Calculated properties

- amorphous In-Ga-Zn oxide (In:Ga:Zn = 1:3:6), Ga atom (bonded to 5 O; 3.74 Å from the defect) at an O vacancy holding one H (charge +1; as H on metal; the missing O was bonded to 2 Ga and 1 Zn; nearest metals Ga at 1.8 Å, Ga at 1.8 Å, Zn at 2.6 Å, Zn at 3.2 Å and Ga at 3.4 Å): DFT-r2SCAN (remark: not checked against measurements; a learned potential made the glass; without the cell's charged background, about 0.2 eV higher per unit of positive charge; with the core hole its sign may differ) Ga 1s binding energy shift without final-state effects, relative to the Ga average in the defect-free film -0.09 eV, Ga 1s BE shift (initial state only, same atom, defective minus pristine) -0.01 eV